Computed values

formula	symmetry	theory	result
BaSn2Te3	P-3m1	r2SCAN+rVV10	square root of the per-axis mean-square displacement (MSD) of Ba at 0 K 0.041 angstrom; square root of the per-axis mean-square displacement (MSD) of Sn at 0 K 0.050 angstrom; square root of the per-axis mean-square displacement (MSD) of Te at 0 K 0.042 angstrom
BaMgP2O7 (barium magnesium pyrophosphate)	P21/c	DFT (r2SCAN)	square root of the per-axis mean-square displacement (MSD) of Ba at 0 K 0.038 angstrom; square root of the per-axis mean-square displacement (MSD) of Mg at 0 K 0.052 angstrom; square root of the per-axis mean-square displacement (MSD) of P at 0 K 0.041 angstrom; square root of the per-axis mean-square displacement (MSD) of O at 0 K 0.061 angstrom
C3Ca2Na2O9	Amm2	DFT (r2SCAN)	square root of the per-axis mean-square displacement (MSD) of Na at 0 K 0.065 angstrom; square root of the per-axis mean-square displacement (MSD) of Ca at 0 K 0.048 angstrom; square root of the per-axis mean-square displacement (MSD) of C at 0 K 0.053 angstrom; square root of the per-axis mean-square displacement (MSD) of O at 0 K 0.064 angstrom
Ge2LaPd	Cmcm	DFT (r2SCAN)	square root of the per-axis mean-square displacement (MSD) of La at 0 K 0.036 angstrom; square root of the per-axis mean-square displacement (MSD) of Pd at 0 K 0.039 angstrom; square root of the per-axis mean-square displacement (MSD) of Ge at 0 K 0.044 angstrom
V2C (divanadium carbide)	Pbcn	DFT (r2SCAN)	square root of the per-axis mean-square displacement (MSD) of V at 0 K 0.037 angstrom; square root of the per-axis mean-square displacement (MSD) of C at 0 K 0.050 angstrom
Al4C4Hf	P-3m1	DFT (r2SCAN)	square root of the per-axis mean-square displacement (MSD) of Hf at 0 K 0.027 angstrom; square root of the per-axis mean-square displacement (MSD) of Al at 0 K 0.045 angstrom; square root of the per-axis mean-square displacement (MSD) of C at 0 K 0.051 angstrom
AgCl2Cs	Cmcm	r2SCAN+rVV10	square root of the per-axis mean-square displacement (MSD) of Cs at 0 K 0.051 angstrom; square root of the per-axis mean-square displacement (MSD) of Ag at 0 K 0.056 angstrom; square root of the per-axis mean-square displacement (MSD) of Cl at 0 K 0.065 angstrom
La2O5Sn	Pnma	DFT (r2SCAN)	square root of the per-axis mean-square displacement (MSD) of La at 0 K 0.036 angstrom; square root of the per-axis mean-square displacement (MSD) of Sn at 0 K 0.031 angstrom; square root of the per-axis mean-square displacement (MSD) of O at 0 K 0.060 angstrom
Ba2GeSe4	Ama2	r2SCAN+rVV10	square root of the per-axis mean-square displacement (MSD) of Ba at 0 K 0.046 angstrom; square root of the per-axis mean-square displacement (MSD) of Ge at 0 K 0.043 angstrom; square root of the per-axis mean-square displacement (MSD) of Se at 0 K 0.048 angstrom
Cr3GaMg2S8	R-3m	DFT (r2SCAN)	square root of the per-axis mean-square displacement (MSD) of Mg at 0 K 0.056 angstrom; square root of the per-axis mean-square displacement (MSD) of Ga at 0 K 0.045 angstrom; square root of the per-axis mean-square displacement (MSD) of Cr at 0 K 0.042 angstrom; square root of the per-axis mean-square displacement (MSD) of S at 0 K 0.049 angstrom
MnO6PtSn	P42nm	r2SCAN+U	square root of the per-axis mean-square displacement (MSD) of Mn at 0 K 0.033 angstrom; square root of the per-axis mean-square displacement (MSD) of Pt at 0 K 0.024 angstrom; square root of the per-axis mean-square displacement (MSD) of Sn at 0 K 0.029 angstrom; square root of the per-axis mean-square displacement (MSD) of O at 0 K 0.054 angstrom
β-erbium disilicate	-	DFT (r2SCAN)	square root of the per-axis mean-square displacement (MSD) of Er at 0 K 0.030 angstrom; square root of the per-axis mean-square displacement (MSD) of Si at 0 K 0.039 angstrom; square root of the per-axis mean-square displacement (MSD) of O at 0 K 0.057 angstrom